Simulation summary

compound  symmetry  system  theory  remark  result
Ti2Ca2S3O3  No. 42  -  r2SCAN meta-GGA  doubtful  orientationally averaged effective hole mass (harmonic average) 0.541 m₀
PbCdCs2O4  No. 10  -  r2SCAN meta-GGA  -  orientationally averaged effective hole mass (harmonic average) 1.404 m₀; Voigt–Reuss–Hill shear modulus 34.98 GPa; Young's modulus E in the Hill approximation 91.48 GPa; Poisson's ratio (Hill) 0.308; polycrystalline longitudinal sound velocity 4.119 km/s; polycrystalline transverse sound velocity 2.170 km/s
CdI2-type SiS2  -  2D sheet, 3 layers  DFT (PBEsol)  -  orientationally averaged effective hole mass (harmonic average) 0.329 m₀
Al4In4Se3S5  No. 6  -  rev-vdW-DF2  -  orientationally averaged effective hole mass (harmonic average) 0.795 m₀; ΔE_mix vs. Pnma InAlS2 and Pnma InAlSe2 12.31 meV per atom
P2WO8  No. 164  -  r2SCAN+rVV10  doubtful  orientationally averaged effective hole mass (harmonic average) 5.981 m₀
HgK2Te2  No. 12  -  r2SCAN meta-GGA  -  orientationally averaged effective hole mass (harmonic average) 1.294 m₀
Pd2GeO6  No. 12  2D sheet, 2 layers  HSEsol  doubtful  orientationally averaged effective hole mass (harmonic average) 2.847 m₀
Pb5S2I6  No. 12  2D sheet, 3 layers  r2SCAN+rVV10  doubtful  orientationally averaged effective hole mass (harmonic average) 1.096 m₀